[r2SCAN ΔSCF on r2SCAN+rVV10 geometries] α-cristobalite SiO2(101) with 2.4 OSiMe3 and 2.4 OH per nm², C atom (in a molecule with no bond to the surface; bonded to 2 O and C) of intact adsorbed acetic acid, coverage 0.61 per nm² (remark: not checked against measurements; one of several forms of this termination; at best metastable, as a reacted form is lower; less sure, as electrons probably drifted into a level that the hole pulls down): BE(C 1s) − BE(C 1s, C bonded to 2 O and C in AcOH gas) = -1.04 eV, C 1s final-state shift vs. C with 2 O and one C as nearest neighbors in AcOH vapor = -1.22 eV
[r2SCAN+rVV10] initially bare amorphous HfO2, after replacing 7.5 O per nm² by 2 Cl each, 1.20 nm² cell (remark: a rebuilt layer, which a real surface needn't reach; one patch of a glass that a learned potential made; the slab may be too thin): mean net atomic charge (Bader) of added Cl with 2 Hf neighbors = -0.66 e, average Cl-Hf distance for added Cl with 2 bonded Hf neighbors = 2.575 Å
[ωB97M(2)//PBE0-D3(BJ)] gas-phase reaction Zn(OiPr)2 + NH3 → Zn(NH2)(OiPr) + iPrOH (remark: not checked against measurements): ΔH(298 K) of reaction = 20.3 kJ/mol
[HSE06 ΔSCF on r2SCAN geometries] reduced-density amorphous InGaZnO4 (ρ = 4.75 g cm⁻³), In atom (with a share of the trapped electrons; neighbours O at 2.11, 2.13 and 2.21 Å; nearest metal Zn at 2.53 Å; 1.99 Å from the defect) at an O vacancy (charge 0; the missing O was bonded to 1 In and 2 Zn; nearest metals In at 2.0 Å, Zn at 2.2 Å, Zn at 2.6 Å, Ga at 3.1 Å and Ga at 3.3 Å) (remark: not checked against measurements; a learned potential made the glass; includes a lasting rearrangement of the glass): In 3d core-level binding energy shift relative to the In average in the defect-free film = -0.33 eV
[optB88-vdW//rev-vdW-DF2] RuO(OH) adsorbed on Ru(10-11) (remark: the same calculation in rev-vdW-DF2 missed its lab check): formation energy E_f with respect to solid ruthenium and gaseous H2O and H2 = -0.70 eV
[BEEF-vdW on rescaled rev-vdW-DF2 geometries] B in place of one Ti atom 2.2 Å below the TiN(100) surface, relaxed B position: off-site (remark: the same calculation in rev-vdW-DF2 missed its lab check on pure metals; run without spin, though it may be magnetic): substitution energy E_sub with BH3 gas minus 3/2 H2 as the B reservoir and solid Ti as the Ti reservoir = 3.05 eV
[LAK + Boltzmann transport with a constant mean free path] TiCu3 [Pmmn], r2SCAN structure, axes a < c < b (remark: not checked against measurements): transverse orbital magnetoresistance ratio averaged over three axes for field times mean free path of 100 T nm = 1.3 %, transverse orbital magnetoresistance ratio averaged over three axes for field times mean free path of 1000 T nm = 28 %, orbital Δρ/ρ (B ∥ I, three-axis average, Bℓ = 100 T nm) = 0.73 %, orbital Δρ/ρ (B ∥ I, three-axis average, Bℓ = 1000 T nm) = 12 %
[ωB97M-V/C-PCM//B3LYP-D4] the aqueous reaction HF + SiH(OH)(SiH3)(SnH3) → SiF(OH)(SiH3)(SnH3) + H2, undissociated molecules at 1 mol/L in pure water, no explicit solvent (remark: checked against only a few measurements): ΔG of reaction (25 °C) = -111.5 kJ/mol
[PBEsol on rescaled r2SCAN geometries] Nb [#229], freestanding 1.15 nm thick membrane with (111) surface orientation, made, 12-monolayer film, J ∥ [10-1], 300 K (remark: not checked against measurements; functionals differ widely on its moments): conductance per unit width in the ballistic limit = 7.86 G₀/nm, Sharvin conductance per unit cross section G_Sh/A = 0.535 ×10¹⁵ S/m², ballistic conductance per unit area relative to bulk = 0.280, (σ/τ)/(σ/τ)_bulk at equal constant τ = 0.109
[B3LYP-D4/C-PCM with no outer waters] FeF(H2O)5⁺ (aq), spin quintet, in an octahedral ligand field: O–H bond length for the most positively charged H = 0.971 Å, ZPE = 319.1 kJ/mol, CN of Fe = 6
[binary-encounter-Bethe (BEB) theory on Hartree-Fock orbitals with an ωB97M-V threshold] gaseous Al(NMe2), name: (dimethylamido)aluminium (remark: not checked against measurements): maximum total ionisation cross section by electron impact = 11.3 Å², position of the maximum in the electron ionisation cross-section = 66 eV
[ωB97M-V/SMD//B3LYP-D4] the aqueous cleavage of the Si-O bond of Si(OSiH3)3-OH (a cluster model of SiO2) by HF, 3 further explicit waters, etchant at 1 mol/L, associative path (remark: this method missed its lab check): ΔG_RC relative to isolated reactants (T = 25 °C) = 24.4 kJ/mol, G_rel of the 1st TS (Si–F formation with 2-fold H transfer, 25 °C, separated reactants as reference) = 59.2 kJ/mol, Gibbs energy change from the separated reactants to the first intermediate (adduct) at 25 °C = 51.1 kJ/mol, G_rel of the 2nd TS (2 H transfers, T = 25 °C, zero at isolated reactants) = 54.1 kJ/mol, ΔG of the second intermediate vs. separated reactants (adduct, 25 °C) = 24.7 kJ/mol, G(TS3, Si-O breaking) − ΣG(isolated reactants) at 25 °C = 38.3 kJ/mol
[rev-vdW-DF2] β-phase Si3N4 (0001) surface with areal densities of 6.0 NH2/nm² and 6.0 NH/nm², band of the twist of NH2 bonded to Mo and Si (mixed with the wag of NH2 bonded to Mo and Si; one mode per cell) at the reacting site after the step Mo(CO)6 → Mo(CO)5* + CO, computational cell 1.5 nm² in area (remark: not checked against measurements; the product may have lower forms): IR intensity per cell from the dynamic dipole normal to the surface = 27 km/mol
[RPBE on rescaled r2SCAN geometries] single N atom inserted into amorphous Ta2N, in one cell, at the highest saddle of the easiest endless path, with nearby atoms Ta 1.98, Ta 2.01, Ta 2.01, Ta 2.02 Å away, without zero-point energy (remark: not checked against measurements; exchange with the host's own atoms wasn't searched, and may be easier; for H in metallic glasses such barriers are mostly above the measured ones; a learned potential made the glass): permeability activation energy E_Φ per atom referenced to N2(g) = 0.06 eV, activation barrier for diffusion = 1.76 eV
[r2SCAN+rVV10] hydrogenated amorphous silicon carbide (SiC:H) with 42% H (modelled as Si40C44H60), reaction Si-CH3 + HF → Si-F + CH4 of one molecule with one Si-CH3 bond, at one 1.85 Å bond picked for a low transition state, with the attacked Si bonded to 4 C, and the leaving C to 3 H and 1 Si at angles of 105°, 111° and 116° to the bond, in the product (remark: the glass is a bond-switching model): Si–F distance (attacked atom to the molecule's F) = 1.63 Å
[ωB97M-V//ωB97X-D3(BJ)] gaseous Ti(OMe)3⁻, anion of: trimethoxotitanium (remark: more diffuse functions might bind the anion more): spin multiplicity of the lowest electronic state = 1
[ωB97M-V//ωB97X-D3(BJ)] gas-phase dissociative electron attachment e⁻ + Ru(CO)2(CNMe) → Ru(CO)(CNMe)⁻ + CO, CNMe: methyl isocyanide (remark: not checked against measurements): thermochemical threshold at 0 K = 1.02 eV
[RPBE//r2SCAN+rVV10] otherwise H-covered 4H-SiC(000-1) with bilayer steps, reaction GeH4(g) → GeH3* + H* (dissociative adsorption) at two neighbouring atoms of a step's edge (bare Si and bare Si), 2.62 nm² cell (remark: r2SCAN+rVV10 missed its lab check on barriers; a barrierless path may exist; a spin crossing wasn't calculated; its electronic state is in doubt): reverse activation energy = 2.61 eV
[DFT (r2SCAN)] amorphous indium gallium oxide with an atomic In:Ga ratio of 2:1, O atom (neighbours Ga at 2.00 Å (which has 5 O), In at 2.08 Å (6 O), Ga at 2.14 Å (6 O), In at 2.19 Å (6 O)), undefected host, quenched structure no. 2 (remark: not checked against measurements; a learned potential made the glass): O 1s binding energy shift in the initial-state approximation, relative to the O mean in the pristine film = 0.37 eV
[scalar-relativistic CCSD(T)] an isolated pair of neutral Ti and Zr atoms, lowest electronic state found, relative to the separate atoms (remark: not checked against measurements): V(r = 0.8 Å) = 309.4 eV, V(r = 0.9 Å) = 186.7 eV, V(r = 1 Å) = 117.1 eV, V(r = 1.1 Å) = 72.98 eV, V(r = 1.2 Å) = 45.08 eV, V(r = 1.3 Å) = 27.22 eV
[r2SCAN + dilute-defect thermodynamics] TiSi2 [#70], off-stoichiometric, +0.2 at.% Ti, cell setting with c > b > a (remark: this method missed its lab check on diffusion in compounds; a lower path may exist): effective activation energy for divacancy-mediated diffusion along the a axis at 300 °C (formation + migration) = 6.90 eV
[hybrid DFT (HSE06)] c-Si, Tc in an interstitial position (Tc_i), lowest formation energy configuration for each q: Fermi level above E_V at which the stable charge state changes between 0 and -1, for a hydrostatic volume change of -1.5% = 0.953 eV, Fermi level above E_V at which the stable charge state changes between 0 and -1, for a hydrostatic volume change of +1.5% = 0.976 eV, E_v-referenced 0/-1 charge-state transition energy at -2% biaxial strain in the (001) plane, most favourable orientation = 0.870 eV, defect level E(0/-1) − E_v in the most stable orientation, uniaxially stressed along [110] to -1% strain = 0.893 eV, defect level E(0/-1) − E_v in the most stable orientation, uniaxially stressed along [110] to +1% strain = 0.935 eV
[r2SCAN+rVV10] rutile-structured TiO2, (110) film clamped to the lattice of SnO2, space group Ima2, the ideal rutile cell's axes a ≤ b (remark: this method missed its lab check; the cell is polar, so this may be a frozen ferroelectric's response; r2SCAN+rVV10 missed a lab check of how strain shifts anatase's soft mode; undoped rutile TiO2 comes out much too soft): soft phonon frequency for polarization along a = 140 cm^-1, soft-mode frequency along the b axis = 140 cm^-1, soft-mode wavenumber along c = 68 cm^-1, soft-mode dielectric strength normalised to the sum over all polar phonons (E ∥ a) = 0.69, fractional soft-mode contribution to ε_ion along b = 0.69, Δε_soft/ε_ion along c = 0.49
[DFT (PBEsol)] c-BAs, H diffusing interstitially, path: the lowest for long-range travel, charge -1 (remark: not checked against measurements): lowest principal value of the elastic dipole difference, saddle point minus orientation-averaged ground state (positive = expansive) = -11.9 eV, intermediate principal component of the activation elastic dipole, saddle point minus orientation-averaged ground state (positive if it expands the crystal) = -1.3 eV, max. principal value of the migration dipole tensor, transition state minus orientational average of the ground state (> 0 for expansion) = 15.0 eV